rhombohedral RbLuSe2(10-14) on a tetragonal GeO2(100) substrate | r2SCAN+rVV10 | work of separation W_sep: 0.71 J m⁻² | shortest interatomic distance across the interface: 2.27 angstrom | interface dipole: -1.54 eV
tetragonal InGaSb2(100) [zincblende (110)]/orthorhombic PbBr2(100) interface | r2SCAN+rVV10 with HSE06 band edges | E_v(film) - E_v(substrate): 2.83 eV
film of a-Sr0.8Si0.2O1.2 on Si | dielectric-dependent PBE0 (remark: a learned potential made the glass; this method failed its lab check) | calculated energy gap of the insulator: 5.088 eV
β-Mo2N(001) on a cubic MgTe2(100) substrate | r2SCAN+rVV10 | shortest interatomic distance across the interface: 2.06 angstrom | interface dipole: -0.45 eV
interface of AgSbO3 with KNb0.5Sb0.5O3 grown on SrTiO3(001) | a dielectric-dependent hybrid + SOC | E_v(first layer) - E_v(second layer): 1.187 eV | calculated band gap E_g of the first layer: 0.999 eV | calculated band gap E_g of the second layer: 4.954 eV
CoSi on InGaP2(001) | r2SCAN with HSE06 band edges (remark: this method failed a lab check: a barrier's change between two contacts on one III–V crystal; this method failed a lab check: a barrier's change between two nitrides or other such compounds on Si or Ge) | electron Schottky barrier: 0.87 eV | hole Schottky barrier: 0.86 eV
trigonal CaCd2As2(0001)/hexagonal Li3As(0001) interface | r2SCAN+rVV10 with HSE06 band edges | E_v(film) - E_v(substrate): 1.11 eV | E_c(film) - E_c(substrate): 0.93 eV
fcc Co(111)/trigonal SnSe2(0001) | r2SCAN+rVV10 with HSE06 band edges (remark: this method failed a lab check: a barrier's change between two metals on one substrate) | electron Schottky barrier: 0.13 eV | hole Schottky barrier: 1.14 eV
P4/mmm CoPt(101) on Fd-3m ZrW2(111) | r2SCAN+rVV10 | work of separation W_sep: 5.31 J m⁻² | shortest interatomic distance across the interface: 2.60 angstrom | Φ(film) − Φ(substrate): 0.00 eV
Y-for-Ti substitution at the C49-TiSi2(010)//Si(001) interface, 1.69×10¹⁴ per cm² | HSE06 hybrid DFT (remark: a lone dopant may differ; an idealized interface; the same calculation in r2SCAN failed its lab check) | Schottky barrier height for electrons: 0.49 eV | p-type Schottky barrier height: 0.66 eV
trigonal Ta2C(01-11) on an orthorhombic PtGe(001) substrate | r2SCAN+rVV10 | work of separation W_sep: 2.93 J m⁻² | shortest interatomic distance across the interface: 2.32 angstrom | Φ(film) − Φ(substrate): -0.24 eV
TaTe2/Ge(111) Schottky junction | r2SCAN with HSE06 band edges (remark: this method failed its lab check) | electron Schottky barrier: 0.68 eV | hole Schottky barrier: -0.03 eV
interface of Cd0.875Mg0.125Te with Hg0.5625Mg0.4375Te grown on CdTe(110) | HSE06 + SOC | E_c(second layer) - E_c(first layer): -0.399 eV | E_v(first layer) - E_v(second layer): -0.087 eV | calculated band gap E_g of the first layer: 1.447 eV | calculated band gap E_g of the second layer: 0.961 eV
tetragonal LaOBr(001) on a hexagonal WC(10-10) substrate | r2SCAN+rVV10 (remark: an idealized interface; this method failed its lab check) | relaxed-ion interfacial 1/C: 6.4 m²/F | extra SiO₂-equivalent thickness with electronic and lattice screening: 2.2 angstrom
tetragonal LaOF(101) on a monolayer MoTe2 substrate | r2SCAN+rVV10 (remark: this method missed its lab check) | zero-frequency relative permittivity of the film's bulk crystal in the out-of-plane direction: 13.5 | bulk high-frequency dielectric constant of the film material along the film normal: 3.42
YB2/4H-SiC(000-1) Schottky junction | r2SCAN meta-GGA | interface energy E_int: 1.74 J m⁻²